r²SCAN predicts that MgZnO2 (Pmc21) with Sn replacing 12.5% of the Zn atoms, i.e. 2.6×10²¹ Sn atoms per cm³ (chemically ordered alloy, periodic neutral impurities, r2SCAN lattice of the undoped host, spin-orbit coupling neglected) (remark: not checked against measurements; the host is distorted throughout the cell) has a theoretical centre of gravity of the lowest impurity band in the gap above the valence-band edge of 0.07 eV, a theoretical minimum energy of the lowest impurity band in the band gap, measured from the valence band maximum of -0.04 eV, a theoretical lowest gap impurity band, upper edge above the VBM of 0.13 eV, a filling of the first impurity band in the gap of 100 %, a fraction on Sn of the lowest impurity band in the gap of 6 % and a weight on Sn neighbor sites of the lowest-lying impurity band in the gap of 20 %.